formula	symmetry	case	theory	remark	work function [eV]	observed
calcium iridate(0001) slab	No. 148	19.4 Å thick film	optB88-vdW	-	4.80	-
BaZrIr(100) slab	No. 129	14.0 Å thick film	optB88-vdW	-	2.86	-
chromium diphosphide(100) slab	No. 12	14.1 Å thick film	GGA-PBEsol	-	4.63	-
Rh2PtIn(100) slab	No. 139	8.0 Å thick film	r²SCAN	-	4.89	-
Nb5Te4(101) slab	No. 87	3.4 Å thick film	r²SCAN	-	4.35	-
Zr3Zn2O	P4132	(001) surface, 3.6 Å film	r²SCAN	-	3.35	-
Ti2NbGe6(001) slab	No. 21	13.5 Å thick film	r²SCAN	-	4.16	-
Ba5Mg4In4(101) slab	No. 12	9.4 Å thick film	AM05	doubtful: the cells may differ in a second way, such as a distortion that only some of them made, so their differences needn't come from the stated change	1.20	-
Ru4Ni(110) slab	No. 71	8.6 Å thick film	HSE	-	5.01	-
ordered W0.6Mo0.4(010) slab	No. 69	4.5 Å thick film	optB88-vdW	-	4.71	-
Ti2Ge(101) slab	No. 140	3.9 Å thick film	HISS	-	3.86	-
LiSnS2(10-10) slab	No. 166	6.5 Å thick film	WC	doubtful	4.45	-
HfCoSi3(100) slab	No. 65	7.6 Å thick film	BEEF-vdW	-	4.79	-
Y4PtZn2Al(11-20) slab	No. 166	12.4 Å thick film	DFT-LDA	-	3.09	-
TbB12	Fm-3m	(001) surface, 7.4 Å film	HISS	doubtful	5.29	TbB12 (phase not stated): work function = 4.5 eV (compact sample, effective value at 1900 K, thermionic emission)
Ta4Ru(100) slab	No. 87	7.2 Å thick film	r²SCAN+D3(BJ)	-	3.87	-
TaNiSi(100) slab	No. 62	6.2 Å thick film	GGA-PBEsol	-	4.88	-
NbW3Mo6(100) slab	No. 11	14.9 Å thick film	r²SCAN+SOC	-	3.52	-
WMoSiGe3	Cm	(010) surface, 6.5 Å film	HSE	-	4.88	-
La2AgSi(010) slab	No. 11	4.4 Å thick film	r²SCAN+rVV10	-	2.63	-
BaCuSn	C2/m	(010) surface, 8.7 Å film	DFT-LDA	-	3.01	-
Pt5Ag6	-	thin (100)-oriented layer, approximately 9 Å thick, {211} in cubic notation, with gold replacing the outermost platinum	r²SCAN	-	4.78	-
ordered HfSe1.2Te0.8	No. 8	free-standing 2D crystal, layer count 2	rVV10	-	5.00	-
paolovite (Pd2Sn)	-	(010) face, 4.3 Å thick film	r²SCAN	-	4.72	-
Sr2Pd4P3(100) slab	No. 119	4.2 Å thick film	r²SCAN	-	3.81	-
ScPdAg	I4mm	(110) surface, 9.7 Å film	r²SCAN	-	3.84	-
Hf3RuZn2(110) slab	No. 123	6.9 Å thick film	GGA-PBEsol	-	4.29	-
Co2PtNi2(110) slab	No. 139	3.6 Å thick film	r²SCAN	-	4.95	-
RhIn4(001) slab	No. 123	17.9 Å thick film	r²SCAN	-	3.94	-
Ir3InAl2	P4/mmm	(110) surface, 10.5 Å film	r²SCAN	-	4.94	-
Ti4ZnGeC2(11-20) slab	No. 187	6.1 Å thick film	GGA-PBEsol	-	3.28	-
Y4Zn3Al(10-10) slab	No. 166	7.2 Å thick film	HSEsol	-	3.35	-